DFT results

We ran AM05 on Fe3CoPtNi7 [Pmmm] (remark: doubtful: it includes the strain energy of another functional's geometry) and found that its formation energy from the elements is -0.08 eV per atom. When LiCaBN2 [I-4m2] is calculated with DFT (r2SCAN), the formation energy from the elements is -1.11 eV per atom. When NaZnPbSb [F-43m] is calculated with LAK, the formation energy from the elements is -0.01 eV per atom. When Rb3KNa2Li2Te4 [Fmm2] is calculated with hybrid DFT (HSE06), the formation energy from the elements is -1.14 eV per atom. When NaSrGeNbO6 [F-43m] is calculated with RPA@r2SCAN, the formation energy from the elements is -2.60 eV per atom. We ran hybrid DFT (HSE06) on YCr2AlO6 [R3] and found that its formation energy from the elements is -2.82 eV per atom. When CuZnAs [P6_3mc] is calculated with DFT (LDA) (remark: doubtful: it includes the strain energy of another functional's geometry), the formation energy from the elements is 0.09 eV per atom. We ran PBEsol+D3 on Rb2Ga2PbSn [P4mm] (remark: doubtful: it includes the strain energy of another functional's geometry) and found that its formation energy from the elements is -0.20 eV per atom.